With r2SCAN, we obtain for the (10-11) surface of V3Mn3RuGa [R-3m] a surface energy σ of 2.0 J/m^2.
Calculations on the Fe₃Ge (114) surface [I4/mmm] with r²SCAN+rVV10 yield a surface energy σ of 2.2 J/m^2.
Calculations on the AlSi₃C₃N (10-12) surface [P3m1] with r2SCAN (remark: may be polar) yield a surface energy σ of 3.2 J/m^2.
Calculations on the (103) surface of CuFe2O2F4 [P42/mnm] with r²SCAN+rVV10 yield a surface energy σ of 1.0 J/m^2.
Calculations on the zircon-type thorium orthosilicate (100) surface with r2SCAN yield a surface energy σ of 0.9 J/m^2.
Calculations on the (10-11) surface of NiAs-type NiTe [P63/mmc] (no spin) with r2SCAN yield a surface energy σ of 0.2 J/m^2.
Calculations on the Cs₂Au₂Sn (310) surface [I4₁/amd] with r2SCAN (remark: perhaps lowered by a distortion) yield a surface energy σ of 0.2 J/m^2.
With r2SCAN, we obtain for the Na₃BP₂O₈ (10-1) surface [C2/c] a surface energy σ of 0.6 J/m^2.
Calculations on the Cu₃ZnTe₄ (001) surface [Cm] with r²SCAN+rVV10 yield a surface energy σ of 0.5 J/m^2.
With r2SCAN, we obtain for the Cs₂PbCdO₄ (112) surface [I-4] a surface energy σ of 0.5 J/m^2.
Calculations on the LiCdBi (011) surface [Pnma] with r²SCAN+D4 yield a surface energy σ of 0.4 J/m^2.
Calculations on the Ti₃BO (010) surface [Pnma] with r2SCAN yield a surface energy σ of 2.3 J/m^2.